Calculated properties

wurtzite SiGe (P63mc), -1.2% uniaxial strain along [0001] | Tersoff (force field) | lowest optical phonon at the zone centre (negative if imaginary): 123.6 cm⁻¹
Li6O2ClBr (P4/mmm) | TPSS (remark: doubtful) | mean electron mass: 0.43 electron masses